Calculated properties

Hg2Zn3Te5 (R3m) by HSE06 => mean atomic volume 31 Å³ per atom
Ni₅Cu₄Bi₂Sb (#156), in the unit cell of Ni₅Cu₄Sn₂Sb by r²SCAN => mean density of states in a window of roughly ±0.4 eV centred on E_F 0.478 states/eV per atom
InGaAl8As4P6 (Pm), +1.5% biaxial strain in the (001) plane by r2SCAN50 => calculated E_gap 4.2 eV
Zr3Nb2Pt (Cmmm) by SevenNet-l3i5 (machine-learned potential) => mean atomic volume 20 Å³ per atom
PdAgZnTl (F-43m) by GGA-PBEsol => lowest optical phonon frequency at Γ (imaginary shown as negative) 92.47 1/cm
Au₃Si (#221) by r²SCAN => ρ 15.02 g/cm3, average nearest-neighbor distance ⟨d_NN⟩ 2.892 Å, unit-cell parameter a 4.090 Å, average Au-site bond length (12 nearest neighbors) 2.892 Å
C18H16N4O2 (P-1), at 2 GPa by HSE06+D3(BJ) => calculated minimum direct energy gap 2.390 eV
Mn2AlGaN (P4/mmm) by RPA@PBEsol (remark: doubtful: it includes the strain energy of another functional's geometry) => ΔE_f -0.2 eV atom⁻¹